r2SCAN gives hexagonal LaFeNi2 (space group P63/mmc, no. 194) a ħω_p (intraband, unscreened) of 2.49 eV, a minimum unscreened plasma energy over polarizations of 1.37 eV, a lowest plasmon energy ħω_pl of 8.77 eV, an opaque-surface solar absorptance α_sol of 42 %, a T_vis of a 10 nm film of 20 % and a hyperbolic bandwidth of 0.00 eV. r2SCAN gives tetragonal CaPd2P2 (space group I4/mmm, no. 139) a ħω_p (intraband, unscreened) of 5.08 eV, a minimum unscreened plasma energy over polarizations of 4.46 eV, a lowest plasmon energy ħω_pl of 15.34 eV, an opaque-surface solar absorptance α_sol of 51 %, a T_vis of a 10 nm film of 36 % and a hyperbolic bandwidth of 0.09 eV. r²SCAN+rVV10 gives monoclinic La6CTe5 (space group C2/m, no. 12) a ħω_p (intraband, unscreened) of 2.96 eV, a minimum unscreened plasma energy over polarizations of 2.89 eV, a lowest plasmon energy ħω_pl of 10.75 eV, an opaque-surface solar absorptance α_sol of 65 %, a T_vis of a 10 nm film of 68 % and a hyperbolic bandwidth of 0.00 eV. r2SCAN gives In8Sb (space group I4/mmm) a ħω_p (intraband, unscreened) of 7.42 eV, a minimum unscreened plasma energy over polarizations of 7.28 eV, a lowest plasmon energy ħω_pl of 11.39 eV, a −ε1/ε2 at 633 nm of 1.7, an opaque-surface solar absorptance α_sol of 14 % and a T_vis of a 10 nm film of 14 %. r2SCAN predicts that tetragonal MgPd2Al9 (space group I41/amd, no. 141) has a ħω_p (intraband, unscreened) of 3.86 eV, a minimum unscreened plasma energy over polarizations of 3.53 eV, a lowest plasmon energy ħω_pl of 15.92 eV, a −ε1/ε2 at 633 nm of 0.58, an opaque-surface solar absorptance α_sol of 26 % and a T_vis of a 10 nm film of 13 %. r2SCAN gives monoclinic Ba2Pd2Zn (space group C2/c, no. 15) a ħω_p (intraband, unscreened) of 2.79 eV, a minimum unscreened plasma energy over polarizations of 2.18 eV, a lowest plasmon energy ħω_pl of 21.17 eV, a −ε1/ε2 at 633 nm of 0.25, an opaque-surface solar absorptance α_sol of 47 % and a T_vis of a 10 nm film of 40 %. r2SCAN gives orthorhombic NiRu2Ga3 (space group Cmmm, no. 65) a ħω_p (intraband, unscreened) of 4.78 eV, a minimum unscreened plasma energy over polarizations of 4.06 eV, a lowest plasmon energy ħω_pl of 19.82 eV, an opaque-surface solar absorptance α_sol of 46 %, a T_vis of a 10 nm film of 27 % and a hyperbolic bandwidth of 0.00 eV. r2SCAN gives rhombohedral Sc4Pt2Al (space group R-3m, no. 166) a ħω_p (intraband, unscreened) of 2.45 eV, a minimum unscreened plasma energy over polarizations of 2.25 eV, a lowest plasmon energy ħω_pl of 13.26 eV, an opaque-surface solar absorptance α_sol of 51 %, a T_vis of a 10 nm film of 38 % and a hyperbolic bandwidth of 0.00 eV. r2SCAN predicts that orthorhombic Ti3MoPd (space group Cmcm, no. 63) has a ħω_p (intraband, unscreened) of 3.22 eV, a minimum unscreened plasma energy over polarizations of 2.04 eV, a lowest plasmon energy ħω_pl of 10.10 eV, a −ε1/ε2 at 633 nm of 0.09, an opaque-surface solar absorptance α_sol of 36 % and a T_vis of a 10 nm film of 14 %. r2SCAN gives rhombohedral SrPd12Si6 (space group R-3m, no. 166) a ħω_p (intraband, unscreened) of 3.14 eV, a minimum unscreened plasma energy over polarizations of 3.06 eV, a lowest plasmon energy ħω_pl of 17.15 eV, a −ε1/ε2 at 633 nm of 0.04, an opaque-surface solar absorptance α_sol of 44 % and a T_vis of a 10 nm film of 29 %. r2SCAN predicts that orthorhombic BaPd3In2 (space group Cmcm, no. 63) has a ħω_p (intraband, unscreened) of 3.49 eV, a minimum unscreened plasma energy over polarizations of 2.70 eV, a lowest plasmon energy ħω_pl of 9.37 eV, a −ε1/ε2 at 633 nm of 0.51, an opaque-surface solar absorptance α_sol of 39 % and a T_vis of a 10 nm film of 33 %. r2SCAN predicts that orthorhombic La3CoGa10 (space group Pmmm, no. 47) has a ħω_p (intraband, unscreened) of 3.13 eV, a minimum unscreened plasma energy over polarizations of 1.89 eV, a lowest plasmon energy ħω_pl of 13.74 eV, an opaque-surface solar absorptance α_sol of 45 %, a T_vis of a 10 nm film of 20 % and a hyperbolic bandwidth of 0.00 eV. r2SCAN gives tetragonal PdPt4Ag4 (space group I4/mmm, no. 139) a ħω_p (intraband, unscreened) of 5.68 eV, a minimum unscreened plasma energy over polarizations of 5.49 eV, a lowest plasmon energy ħω_pl of 22.84 eV, a −ε1/ε2 at 633 nm of 0.47, an opaque-surface solar absorptance α_sol of 33 % and a T_vis of a 10 nm film of 25 %. r2SCAN predicts that orthorhombic Pr2Ni7P4 (space group Pmn21, no. 31) has a ħω_p (intraband, unscreened) of 1.96 eV, a minimum unscreened plasma energy over polarizations of 1.39 eV, a lowest plasmon energy ħω_pl of 17.30 eV, an opaque-surface solar absorptance α_sol of 46 %, a T_vis of a 10 nm film of 32 % and a hyperbolic bandwidth of 0.00 eV. r2SCAN gives orthorhombic YPdAl4 (space group Cmcm, no. 63) a ħω_p (intraband, unscreened) of 4.32 eV, a minimum unscreened plasma energy over polarizations of 2.92 eV, a lowest plasmon energy ħω_pl of 15.39 eV, a −ε1/ε2 at 633 nm of 0.09, an opaque-surface solar absorptance α_sol of 38 % and a T_vis of a 10 nm film of 17 %. r2SCAN predicts that rhombohedral Ba2Pt6GeAs (space group R-3m, no. 166) has a ħω_p (intraband, unscreened) of 3.41 eV, a minimum unscreened plasma energy over polarizations of 2.17 eV, a lowest plasmon energy ħω_pl of 11.64 eV, an opaque-surface solar absorptance α_sol of 47 %, a T_vis of a 10 nm film of 29 % and a hyperbolic bandwidth of 0.00 eV.